We ran HSE06-D3(BJ)//r2SCAN+rVV10 on the etch step (*Ge)Si(OH)3 + H2O(g) → *GeH + Si(OH)4(g) (H2O breaking the last Si-Ge back bond) on H-covered Ge(111) with one adatom bound to each topmost Ge (cell area 1.25 nm²) (remark: its k-points omit Γ, so the gap may be too wide) and found that its lowest unoccupied level of the slab (after the step, with any gaseous product gone, relative to vacuum) is -3.06 eV.
We ran DD-PBE0 on HSE06 geometries on Al on Sn's site next to Al on Sn's site in rutile SnO2 (space group P42/mnm) (charge 0, spin 1, about C1 symmetry, nucleus: Al with 6 O at 1.84 to 2.12 Å, part of the defect, 2.12 Å from the atom with the most spin) (remark: the sign means little, as η is near 1) and found that its quadrupole coupling eQVzz/h of ²⁷Al is 4.25 MHz.
We ran RPBE on r2SCAN geometries on W diffusing by the vacancy mechanism in Al₃Ni₂ (space group P-3m1, trigonal) (substitutional on the Al site, paired with V_Al) (remark: not checked against measurements; activation energies built on it missed their lab check) and found that its migration barrier (within the (001) plane) is 0.98 eV, its upper bound on the migration barrier (in all three dimensions) is 1.34 eV and its top of the highest hop in which the guest moves (above the lowest guest-vacancy pair) is 0.98 eV.
We ran r2SCAN ΔSCF on r2SCAN+rVV10 geometries on an O atom (in C10H10O3Sc; bonded to 2 O) of the adsorbed product of the step O-Sc(C5H5)2* + O3 → O-Sc(C5H5)(C5H5O3)* (earlier: ScCp3 binds at O-H and loses Cp as CpH) on α-cristobalite SiO2(101) with 4.9 single silanols per nm² (coverage 0.61 per nm²) (remark: its lab check passed, but had no case like this; the product may have lower forms; less sure, as electrons probably drifted into a level that the hole pulls down) and found that its core-level O 1s binding energy (from the vacuum level of the adsorbate-free surface, calibrated to one measured line) is 539.58 eV, its core-level O 1s binding-energy shift (relative to the substrate's own line) is 1.61 eV and its final-state (screening) part of the O 1s shift (relative to the substrate's own line) is -1.16 eV.
We ran optB88-vdW on rev-vdW-DF2 geometries on an ordered monolayer of the carboxylic acid C13H23F3O2 (R-COOH → RCOO* + ½ H2, R = 12,12,12-trifluorododecyl) on bare Cu(100) substrate (coverage 3.94 molecules nm⁻², 1 per surface cell) (remark: this kind of calculation missed its lab check; such changes were mostly too negative; noisy by about 0.05 eV) and found that its change in work function on coating is 0.41 eV.
When Ru at the Σ3(111)[1-10] symmetric tilt CTB of fcc Rh (dopant on Rh site, 3.2 dopant atoms/nm²) is calculated with PBEsol + Landauer transport (remark: the same calculation in r2SCAN missed its lab check on pure metals' clean boundaries; the solute hardly binds there; the solute's site lies off the boundary plane; may not be converged), the specific resistance added to the clean boundary's is 0.0296 fΩ m², the specific resistance is 0.108 fΩ m², the mean electron reflection probability is 19.1 % and the Landauer conductance per area is 1.778 ×10¹⁵ S/m².
When RuF₅ on Ru/Si-terminated RuSi(110) (CsCl type) with 10.3 H/nm² precoverage (supercell area of 0.97 nm²) is calculated with r2SCAN+rVV10//rev-vdW-DF2 (remark: the same calculation in rev-vdW-DF2 missed its lab check on clean surfaces; the layer rearranges into a higher form than its reference, and a lower one may exist; it may split as it lands; an adsorbed state may be short-lived), the change in adsorption energy from the clean surface (positive if weaker) is -0.10 eV.
When N at the Cu(111)/Ta-terminated rock-salt TaN(111) coincidence interface (one impurity atom per 0.72 nm², near-coincidence match of 13:9 surface cells, in-plane rotation 13.9°, misfit accommodated by straining TaN -2.3% and -2.3%) is calculated with r2SCAN meta-GGA (remark: not checked against measurements; an idealized interface, with no sites tried inside the TaN; the partner has distorted; the conductor would break within itself first), the free-surface segregation energy from an interstitial site in bulk Cu (negative if bound) (solute on the Cu fracture surface) is -0.65 eV.
When a WSSe homobilayer with atomic sequence S-W-Se-Se-W-S from the bottom, on the sliding pathway from AbA BcB to AbA CaC (under a normal load of 1 GPa, stacking sequence read from the bottom, uppercase = anion) is calculated with DFT-LDA (remark: the same calculation in r2SCAN+rVV10 missed its lab check), the width of a shear domain wall (Frenkel-Kontorova model) is 3.45 nm.
When Rh diffusing by the vacancy mechanism in TiC (space group Fm-3m, cubic) (substitutional on the Ti site, paired with V_Ti) is calculated with r2SCAN meta-GGA, the Bader charge of Rh (at the transition state) is 0.26 e, the magnetic moment of Rh (at the transition state) is 0 μB, the relaxation volume (at the transition state) is 5.0 Å³ and the shortest Rh-C distance (at the transition state) is 2.08 Å.
We ran r2SCAN on r2SCAN+rVV10 geometries on the adsorbed product of the step O-H* + ZrCp(NMe2)3 → O-Zr(C5H5)(NMe2)2* + HNMe2 on hydroxylated wurtzite ZnO(0001) (5.6 bridging OH/nm²) (surface coverage 0.92 nm⁻²) (remark: the slab has an unscreened polarization field; the product may have lower forms) and found that its shift of the vacuum level by the adsorbate (relative to the adsorbate-free surface) is 1.36 eV.
When a parallel bilayer of GeI2 midway between AbC AbC and AbC BcA stacking (sites labeled bottom to top, uppercase for anions and lowercase for cations) is calculated with rev-vdW-DF2 (remark: not checked against measurements; sensitive to the choice of valence shells), the energy relative to AbC AbC stacking is 18.94 meV per unit cell and the interlayer spacing between the facing atomic planes is 3.513 Å.